DFT results

| formula | symmetry | system | method | remark | potential of zero charge (RPBE) [V] | electrochemical double layer capacitance per unit area at the RPBE level [μF/cm²] |
|---|---|---|---|---|---|---|
| Co3Pt2Ga8 | Cmmm, orthorhombic | - | RPBE | on (110) | -0.37 | 15.7 |
| Pd | Fm-3m | - | RPBE | on (111) | 0.37 | 14.9 |
| Co3Pd5 | Cmmm, orthorhombic | - | RPBE | on (221) | -0.01 | 16.4 |
| AgSn2As3 | Cc | face: (0 1 0) | RPBE | on (010) | -0.35 | 12.5 |
| TlBi | P21/m, monoclinic | face: (0 1 0) | RPBE | on (010) | -1.14 | 14.8 |
| PdAg2Sn4 | C2/m, monoclinic | face: (2 0 -1) | RPBE | on (20−1) | -0.65 | 16.4 |
| PdAg2Se | Cmcm, orthorhombic | face: (1 1 0) | RPBE | on (110) | -0.58 | 12.4 |